hydroxylated monoclinic HfO₂(1̄11) surface (2.3 terminal OH/nm², 2.3 bridging OH/nm²), surface Hf atom (bonded to 6 O, and to O of the adsorbate; 1.8 Å below the adsorbate-free surface's top heavy atom; one of 2 alike) beside reacted 2,2,6,6-tetramethyl-3,5-heptanedione (enol) (split into C11H19O2 (on Hf) and H (on O)), coverage 0.57 per nm² by r²SCAN ΔSCF on r²SCAN+rVV10 geometries (remark: its lab check passed, but had no case like this; its calibration, in a metal, may not carry over; other products may be lower; less sure for a transition metal in a compound) → Hf 4f7/2 BE (vs. E_vac of the adsorbate-free surface, one-point calibration to experiment) 21.45 eV